{"compound": "W3Te2S4", "system": "2D sheet", "method": "PET-OMat-S (machine-learned potential)", "remark": "doubtful: the cell and its end members may not have kept one structure", "mixing energy relative to isostructural WTe2 and WS2 sheets [meV atom⁻¹]": -0.820}